Simulation summary

Zr3CTe (Pnma) by r2SCAN+rVV10 → formation energy -0.80 eV/atom
ThSi2-type YSi2 (I41/amd) by DFT-r2SCAN → shear modulus 20 GPa, Young's modulus 56 GPa
Al2GeS (I-42d) by r2SCAN+rVV10 → formation energy -0.50 eV/atom
Sc7Ru2Te2(010) (Imm2) by DFT-r2SCAN → work function 3.88 eV